Y3GaSe6 in Cmc21 was studied in MACE-MPA-0 (machine-learned potential), where its θD from elastic constants equals 237.2 K.
Within HSE, the PbTe2(010) surface in Pnnm (slab thickness = 11.8 Å) is found to have a calculated smallest direct gap of 0.380 eV.
An I substitutional on Se (I_Se) (site 2 of 2) in Zn4SSeTe2 in R3m (sublattice concentration 1/6) was studied in GGA-PBEsol, where its calculated maximum gap around the Fermi energy equals 0.375 eV and its calculated E_LUMO − E_HOMO equals 0.000 eV.
Within HSE, Te substituting for Sb in CaCuSb in P63/mmc (1 in 8) is found to have a DOS near EF (about ±0.4 eV) of 0.273 states/eV per atom.
Within MS1, Sc5SiSe3S in Cm (remark: doubtful: it includes the strain energy of another functional's geometry) is found to have an energy relative to the composition-weighted average of Sc5SiSe4 and Sc5SiS4 in their I4/m forms of 6.769 meV/atom.
Within HSE, a film with its surfaces parallel to the (0001) planes of Zn2IrGe (roughly 8 angstroms thick, using the ordered phase's crystallographic axes) (remark: doubtful) is found to have a work function Φ of 3.86 eV.
An ultrathin sheet of Sn2NbS4Se2 in C2/m (layer number N = 1) was studied in r²SCAN+D3(BJ), where its work function Φ equals 5.62 eV.
the Al2GaBP4(11-20) surface in P3m1 (slab thickness = 7.4 Å) was studied in HSE03, where its calculated smallest direct gap equals 1.989 eV.
Within SG4, Si substituting for Al (next to 8 Ir) in Ir4PtAl5 in P4/mmm (1 in 20) (remark: doubtful: it includes the strain energy of another functional's geometry) is found to have a substitution energy E_sub of 0.72 eV.
Ge substituting for Al (site 4 of 4) in In3Al4As4Sb3 in Cm (1 in 12) was studied in r²SCAN, where its length of lattice vector a equals 7.451 angstrom, its cell parameter along the b axis equals 4.302 angstrom, its c-axis length equals 24.69 angstrom, its average of the 4 shortest interatomic distances from the doping site equals 2.685 angstrom and its atomic volume change ΔΩ/Ω0 equals 0.631 %.
Within SevenNet-0 (machine-learned potential), PtTcO4 in P21/c is found to have a formation energy per atom of -1.01 eV atom⁻¹.
the ZnAgHf(110) surface in I4mm (slab thickness = 10.8 Å) was studied in r²SCAN, where its DOS near EF (about ±0.2 eV) equals 0.594 states/eV per atom.
the NiRu4(010) surface in Immm (slab thickness = 5.5 Å) was studied in DFT-LDA (remark: doubtful: it includes the strain energy of another functional's geometry), where its γ_surf equals 3.69 J m-2.
Within GGA-PBEsol, the MnKSbI6(11-20) surface in P312 (slab thickness = 15.1 Å) (remark: doubtful: the result may have an error that comes from the set-up or the analysis) is found to have a maximum atom-resolved spin moment of 4.444 μB.
Neutral Al on the In site (Al_In) (site 1 of 2) in ordered In0.75Al0.25As in R-3m (supercell of 32 atoms) was studied in r²SCAN, where its mean outward relaxation of the nearest neighbours around the defect equals -0.133 angstrom and its max. displacement of host atoms equals 0.140 angstrom.
A neutral Cu vacancy (site 3 of 3) in RuCu3Al6 in P3m1 (40-atom cell) was studied in GGA-PBEsol, where its DOS near EF (about ±0.4 eV) equals 0.241 states/eV per atom.
Within r²SCAN, neutral As on the P site (As_P) (site 6 of 6) in Al6GaP6As in R3m (supercell of 42 atoms) is found to have a mean outward relaxation of the nearest neighbours around the defect of 0.057 angstrom and a max. displacement of host atoms of 0.059 angstrom.
Within HSE, FeSb2O6 in P42/mnm is found to have a net magnetization of 0.45 μ_B/atom.
Within HSE03, the MoZrSi(001) surface in Pnma (slab thickness = 16.3 Å) is found to have a DOS near EF (about ±0.2 eV) of 0.482 states/eV per atom.
The (010) surface of TeO2 in Fdd2 (13.2 Å film) was studied in HSE, where its calculated energy gap equals 4.53 eV. As measured, bulk TeO2 (amorphous) has an optical gap of 3.37 eV.
Within DFT-LDA, Ti4BaO6 in P4/mmm is found to have a DOS near EF (about ±0.4 eV) of 0.445 states/eV per atom.
Within GGA-PBEsol, a neutral missing As atom (v_As) in Cu6CaAs2 in P4/mmm (supercell of 36 atoms) is found to have a DOS near EF (about ±0.4 eV) of 0.328 states/eV per atom.
Within PET-OMat-S (machine-learned potential), Pd substituting for Au (site 1 of 2) in Sr4Au3Bi in I4/mmm (1 in 15) is found to have a substitution energy E_sub of 0.64 eV.
Within r²SCAN, the Au8Rh(001) surface in I4/mmm (slab thickness = 4.1 Å) (remark: doubtful) is found to have a work function Φ of 5.43 eV.